Simulation summary

monoclinic SnSi3Ge2C2 (space group Pm, No. 6) was studied in r²SCAN (remark: doubtful: the cell and its end members may not have kept one structure), where its excess enthalpy over a mechanical mixture of Pmm2 SnSi5C2 and Pmm2 SnGe5C2 equals 34.29 meV atom⁻¹.